Computed values

monoclinic GeSiC (space group Cm, no. 8), B$_\text{C}$ center (site 1 of 2), 1/12 substitution; GGA-PBEsol; substitutional energy -1.29 eV
cubic PtFr$_{2}$Cl$_{6}$ (space group Fm$\bar{3}$m, no. 225), I$_\text{Cl}$ center, 1/24 substitution; GGA-PBEsol; substitutional energy 0.55 eV
orthorhombic In$_{8}$PAs$_{3}$Sb$_{4}$ (space group Pmm2, no. 25), Sn$_\text{In}$ center (site 8 of 8), 1/16 substitution; MACE-MPA-0 (machine-learned potential); substitutional energy 0.52 eV
triclinic ScY$_{2}$La$_{3}$Te$_{6}$ (space group P$\bar{1}$, no. 2), I$_\text{Te}$ center (next to 3 La, 1 Sc and 2 Y), 1/18 substitution; HSE; substitutional energy 1.40 eV
La2AuCu2 (space group P4/mbm), Zn substituting for Cu, 1 in 12; MACE-MPA-0 (machine-learned potential); substitutional energy -0.01 eV
Li2BaCaP2 (space group P-3m1), Cs substituting for Ba, 1 in 4; HSE (remark: doubtful: it includes the strain energy of another functional's geometry); substitutional energy 3.03 eV
TiAl3-type Pd$_{3}$Ta, Cd$_\text{Ta}$ center, 1/9 substitution; SOGGA11 (remark: doubtful: it includes the strain energy of another functional's geometry); substitutional energy 1.00 eV
tetragonal Ga$_{3}$In$_{4}$Ba (space group P4/mmm, no. 123), Rb$_\text{Ba}$ center, 1/4 substitution; r2SCAN+SOC; substitutional energy 1.32 eV